1. MgB4 (space group Pnma), (101) surface, ending in B over Mg: r2SCAN outer atoms move out from slab middle (B) -0.37 Å